With ωB97M-V/SMD//B3LYP-D4, we obtain for aqueous-phase scission of the silicon–germanium bond in SiHF<sub>2</sub>-GeH<sub>3</sub> (a molecular model for SiGe) by the OH⁻ ion (associative attack at 1 molar etchant, with 3 more water molecules included explicitly) (remark: this method missed its lab check; rough, as its top isn't a saddle; ωB97M-V's barriers for Ge and SiGe are far above those from measured etch rates) an activation free energy at 25 °C (largest rise from the reactants or any earlier minimum) of 37.4 kJ mol⁻¹, a lg(k/s⁻¹) per bond from Eyring theory at 25 °C and c(etchant) = 1 mol/L of 6.2 and a decimal logarithm of the second-order Eyring rate coefficient per bond in dm³ mol⁻¹ s⁻¹ at 25 °C and infinite dilution of 6.2.
With LC-ωPBE-D3(BJ)/SMD//B3LYP-D4, we obtain for the Ge(SiH<sub>3</sub>)<sub>3</sub>-H + CH3CO3H reaction in water (Ge-H bond oxidation, SiGe cluster model) (one-step oxidation, [etchant] = 1 M, 3 extra explicit H2O) (remark: this method missed its lab check; B3LYP-D4 and ωB97M-V disagree, so the saddle may be misplaced; ωB97M-V's barriers for Ge and SiGe are far above those from measured etch rates) an activation free energy at 25 °C (largest rise from the reactants or any earlier minimum) of 145.0 kJ mol⁻¹ and a lg(k/s⁻¹) per bond from Eyring theory at 25 °C and c(etchant) = 1 mol/L of -12.6.
Calculations on water attack facilitated by H<sub>3</sub>PO<sub>4</sub>(aq) on the SiN_x model cluster Si(NHSiH<sub>3</sub>)(NH<sub>2</sub>)<sub>2</sub>-NHSiH<sub>3</sub> with rupture of the Si–N bond (associative attack at 1 molar etchant, with 3 more water molecules included explicitly) with PBE0-D3(BJ)/SMD//B3LYP-D4 (remark: this method missed its lab check; probably overstates the barrier, as another protonated group would leave first; ωB97M-V's Si-N barriers are far below those from measured etch rates) yield an activation free energy at 25 °C (largest rise from the reactants or any earlier minimum) of 38.9 kJ mol⁻¹ and a lg(k/s⁻¹) per bond from Eyring theory at 25 °C and c(etchant) = 1 mol/L of 6.0.
Calculations on the SiF<sub>3</sub>-SnH<sub>3</sub> + H<sub>2</sub>O<sub>2</sub> reaction in water (Si–Sn bond oxidation, cluster model of SiGeSn) (stepwise oxidative pathway, 1 M etchant, 3 added explicit waters) with r²SCAN-D4/SMD//B3LYP-D4 (remark: this method missed its lab check) yield an activation free energy at 25 °C (largest rise from the reactants or any earlier minimum) of 57.3 kJ mol⁻¹ and a lg(k/s⁻¹) per bond from Eyring theory at 25 °C and c(etchant) = 1 mol/L of 2.8.
With LC-ωPBE-D3(BJ)/SMD//B3LYP-D4, we obtain for the aqueous cleavage of the Si-N bond of Si(NH2)3-NH2 (a cluster model of silicon nitride) by HF with HCl (3 further explicit waters, etchant at 1 mol/L, its parts already together, an alternative to the lowest path found, associative path) (remark: this method missed its lab check; ωB97M-V's Si-N barriers are far below those from measured etch rates) an activation free energy at 25 °C (largest rise from the reactants or any earlier minimum) of 44.8 kJ mol⁻¹.
With DLPNO-CCSD(T)/CBS//B3LYP-D4 plus ωB97M-V/SMD solvation, we obtain for the Si(SiH<sub>3</sub>)<sub>2</sub>(OH)-SiH<sub>3</sub> + CH3CO3H reaction (aqueous Si-Si oxidation, cluster model of Si) (3 additional explicit water molecules, 1 M etchant, single-step oxidation, alternative to the lowest pathway found) (remark: this method missed its lab check) an activation free energy at 25 °C (largest rise from the reactants or any earlier minimum) of 102.0 kJ mol⁻¹.
Calculations on the aqueous cleavage of the Si-O bond of SiF3-OSi(OH)3 (a cluster model of SiO2) by water (helped by F⁻) (3 further explicit waters, etchant at 1 mol/L, an alternative to the lowest path found, associative path) with PBE0-D3(BJ)/SMD//B3LYP-D4 (remark: this method missed its lab check) yield an activation free energy at 25 °C (largest rise from the reactants or any earlier minimum) of 68.9 kJ mol⁻¹.
With PBE0-D3(BJ)/SMD//B3LYP-D4, we obtain for the oxidation of Si(SiH<sub>3</sub>)<sub>2</sub>(OH)–GeH<sub>3</sub> (SiGe model cluster) at the Si–Ge bond by CH3COOOH(aq) (stepwise oxidative pathway, 1 M etchant, 3 added explicit waters) (remark: this method missed its lab check; ωB97M-V's barriers for Ge and SiGe are far above those from measured etch rates) an activation free energy at 25 °C (largest rise from the reactants or any earlier minimum) of 79.8 kJ mol⁻¹ and a lg(k/s⁻¹) per bond from Eyring theory at 25 °C and c(etchant) = 1 mol/L of -1.2.
Calculations on the reaction of Si(OH)<sub>3</sub>-OH with H<sub>2</sub>SO<sub>4</sub> in water that breaks the Si-O bond (reactants plus 3 explicit H2O, preformed etchant complex conc. 1 M, associative mechanism) with PBE0-D3(BJ)/SMD//B3LYP-D4 (remark: this method missed its lab check) yield an activation free energy at 25 °C (largest rise from the reactants or any earlier minimum) of 50.8 kJ mol⁻¹ and a log₁₀(k<sub>TST</sub>/s⁻¹) per bond (25 °C, [preassociated etchant] = 1 M) of 3.9.
Calculations on the aqueous cleavage of the Si-H bond of SiH(SiH3)2-H (a cluster model of silicon) by F⁻ with NH4⁺ (reactants plus 3 explicit H2O, preformed etchant complex conc. 1 M, associative mechanism) with PBE0-D3(BJ)/SMD//B3LYP-D4 (remark: this method missed its lab check) yield an activation free energy at 25 °C (largest rise from the reactants or any earlier minimum) of 96.7 kJ mol⁻¹ and a log₁₀(k<sub>TST</sub>/s⁻¹) per bond (25 °C, [preassociated etchant] = 1 M) of -4.1.
With r²SCAN-D4/SMD//B3LYP-D4, we obtain for the aqueous cleavage of the B-O bond of [B(OH)2F-OSiH3]⁻ (a cluster model of borosilicate glass) by acid hydrolysis with H3O⁺ (3 more waters included explicitly, 1 mol dm⁻³ etchant, proceeds dissociatively) (remark: this method missed its lab check) an activation free energy at 25 °C (largest rise from the reactants or any earlier minimum) of 35.2 kJ mol⁻¹ and a lg(k/s⁻¹) per bond from Eyring theory at 25 °C and c(etchant) = 1 mol/L of 6.6.
Calculations on the aqueous cleavage of the Si-O bond of Si(OSi(OH)3)2F-OSi(OH)3 (a cluster model of SiO2) by OH⁻ (associative attack at 1 molar etchant, with 3 more water molecules included explicitly) with LC-ωPBE-D3(BJ)/SMD//B3LYP-D4 (remark: this method missed its lab check) yield an activation free energy at 25 °C (largest rise from the reactants or any earlier minimum) of 54.2 kJ mol⁻¹ and a lg(k/s⁻¹) per bond from Eyring theory at 25 °C and c(etchant) = 1 mol/L of 3.3.
Calculations on the aqueous cleavage of the Si-Br bond of Si(SiH3)3-Br (a cluster model of silicon after a halogen's etch) by water (helped by F⁻) (3 further explicit waters, etchant at 1 mol/L, an alternative to the lowest path found, direct path with no adduct) with PBE0-D3(BJ)/SMD//B3LYP-D4 (remark: this method missed its lab check; rough, as a constrained structure stands in for a saddle) yield an activation free energy at 25 °C (largest rise from the reactants or any earlier minimum) of 34.4 kJ mol⁻¹.
With PBE0-D3(BJ)/SMD//B3LYP-D4, we obtain for the aqueous cleavage of the Hf-O bond of Hf(OH)3-OTi(OH)3 (a cluster model of doped or mixed HfO2) by HF with H3O⁺ (pathway with the new ligand coordinating to the metal first, 3 additional explicit waters, preformed etchant complex at 1 mol/L) (remark: this method missed its lab check; rough, as its top isn't a saddle; the metal has fewer neighbors than in many solids, so may react far more easily than its film; the metal may hold too few waters; ωB97M-V's barriers on metals are below measured ones; forms with a further bridge, which can be much lower, were left out) an activation free energy at 25 °C (largest rise from the reactants or any earlier minimum) of 60.5 kJ mol⁻¹ and a log₁₀(k<sub>TST</sub>/s⁻¹) per bond (25 °C, [preassociated etchant] = 1 M) of 2.2.
With LC-ωPBE-D3(BJ)/SMD//B3LYP-D4, we obtain for the aqueous Si(GeH<sub>3</sub>)F<sub>2</sub>-GeH<sub>3</sub> + HF reaction (Si–Ge cleavage, SiGe cluster model) (associative attack at 1 molar etchant, with 3 more water molecules included explicitly) (remark: this method missed its lab check; ωB97M-V's barriers for Ge and SiGe are far above those from measured etch rates) an activation free energy at 25 °C (largest rise from the reactants or any earlier minimum) of 80.9 kJ mol⁻¹ and a lg(k/s⁻¹) per bond from Eyring theory at 25 °C and c(etchant) = 1 mol/L of -1.4.
With ωB97M-V/C-PCM//B3LYP-D4, we obtain for the aqueous cleavage of the Si-N bond of Si(NH2)3-N(SiH3)2 (a cluster model of silicon nitride) by HO2⁻ (keeping its O-O bond) (associative attack at 1 molar etchant, with 3 more water molecules included explicitly) (remark: this method missed its lab check; ωB97M-V's Si-N barriers are far below those from measured etch rates) an activation free energy at 25 °C (largest rise from the reactants or any earlier minimum) of 75.6 kJ mol⁻¹ and a lg(k/s⁻¹) per bond from Eyring theory at 25 °C and c(etchant) = 1 mol/L of -0.5.